Calculations on Nb2Sr3O8 [R-3m, no. 166] with MPB, on r²SCAN with the gap of HSE06 yield a shortest anomalous-dispersion wavelength λ_min of a waveguide of 609 nm. With r2SCAN, we obtain for Na4Mn5O12 [C2/c] a maximum magnetic moment on an individual atom of 2.53 Bohr magnetons, a saturation magnetization of 0.76 T and a magnetic energy difference ΔE = E_other − EFM (lowest-energy other order) of 1 meV per magnetic atom. With DD-RSH-CAM with spin-orbit coupling, we obtain for MgGeTeO6 [P-31c, no. 163] a theoretical DD-RSH-CAM Eg(min. direct) − Eg(fundamental) of 0.07 eV. Calculations on manganese(III) arsenate [P21/c, no. 14] with r2SCAN yield a maximum magnetic moment on an individual atom of 3.24 Bohr magnetons, a saturation magnetization of 0.00 T and a magnetic energy difference ΔE = E_other − EFM (lowest-energy other order) of -1 meV per magnetic atom. Calculations on Na2Zn2Si2O7 [Ama2] with HSE06 yield a volume of 12.5 Å³/atom. Calculations on the (1 1 6) face of C11b CuZr2 with r2SCAN yield a surface energy γ of 1.93 J/m². With HSE06, on the structure from r²SCAN+U, of the electrons alone, at long wavelengths, we obtain for NiMgSi2O6 [C2/c, no. 15] a birefringence δ of 0.022 and an optical refractive index of 1.735. Calculations on GaIn2Cu3Te6 [C2, no. 5] with r2SCAN yield a highest principal lattice thermal conductivity (LTC) at 300 K from an r2SCAN phonon BTE calculation of 6.91 W/m·K. With r2SCAN, we obtain for gadolinium digermanate [P1, no. 1] (remark: the magnetic order is undecided) a maximum magnetic moment on an individual atom of 6.88 Bohr magnetons, a saturation magnetization of 0.00 T and a magnetic energy difference ΔE = E_other − EFM (lowest-energy other order) of -1 meV per magnetic atom. Calculations on CuHo5S4 [I4/m, no. 87] (temperature: 300) with Boltzmann equation in the hybrid HSE06 (remark: without scattering by electrons; metallic, and in good metals electrons carry most of the heat; the lattice part leaves out scattering by electrons, so may be too high) yield a directionally averaged HSE06 κL at 300 K of 25.39 W/m·K, a smallest principal value of the HSE06 BTE lattice thermal conductivity tensor at 300 K of 24.21 W/m·K and a highest-to-lowest directional ratio of lattice thermal conductivity κl at 300 K obtained by solving the BTE with HSE06 of 1.15. With G0W0@PBEsol, we obtain for D019 Co3Pt [P63/mmc] an inelastic lifetime τ of 2 eV electrons from PBEsol-based G0W0 of 2.9 fs, a hot-electron inelastic scattering length at 2 eV by G0W0 starting from PBEsol of 2.7 nm, a hot-electron inelastic scattering length at 5 eV by G0W0 starting from PBEsol of 1.3 nm, a hole lifetime at 2 eV (G0W0 on PBEsol) of 2.6 fs, a hole IMFP at 2 eV from PBEsol-based G0W0 of 0.5 nm and a majority-to-minority electron IMFP ratio λ↑/λ↓ at 2 eV from G₀W₀ with a PBEsol starting point of 8.8. Calculations on In3O4 [Fd-3m] with Meep, on r²SCAN yield a WGP extinction ratio at 248 nm of 11.2 dB and a wire-grid transmittance T at λ = 248 nm of 60 %. Calculations on the (10-11) face of Ir3Ni2Tb [P6/mmm, no. 191] (no spin) with r2SCAN yield a surface energy γ of 2.34 J/m². Calculations on the (0 1 0) face of AlCdAgTe3 [Cm, no. 8] with r2SCAN yield a valence band maximum below the vacuum level of 5.42 eV. Calculations on Ni3Co3Fe [P63/m, no. 176] with r²SCAN+DMFT at 600 K with a fixed double counting, paramagnetic, from the conductivity under 0.5 eV yield a ħω_p (DMFT, σ(ω) integrated from 0 to 0.5 eV) of 5.62 eV. With r2SCAN, we obtain for Li6TeO6 [R-3] a net spin moment of 0.00 μB per atom.